DFT results

r²SCAN run on BeGeP2 [I-42d, No. 122] finished: volumetric mass density = 3.41 g/cm³, energy relative to competing phases = -41 meV atom⁻¹, cohesive energy E_c = 3.95 eV/atom
r²SCAN+U run on Fe2Li5O9Si2 [P-1, No. 2] finished: volumetric mass density = 3.93 g/cm³